We ran r2SCAN on the point defect Na_i in O66.67Hf33.33 glass (site average, Fermi energy at the valence-band edge, relative to body-centred cubic sodium) (remark: the same calculation in HSE06 failed its lab check; a learned potential made the glass) and found that its formation energy in charge state +1 is -3.07 eV and its formation energy in charge state 0 is 0.88 eV.